## HF/α-cristobalite SiO₂(101) with 4.9 OCH₃ nm⁻², molecular adsorption, coverage 0.61 nm⁻²
RPA+rSE@PBEsol//r²SCAN+rVV10 results
remark: not checked against measurements
electronic adsorption energy ΔE_ads, exothermic negative: -0.54 eV